DFT results

Formula  Space group  System  Functional  E_vac − E_F [eV]
WRuO4(100) surface  No. 65  10.1 Å slab  DFT-PBE  5.49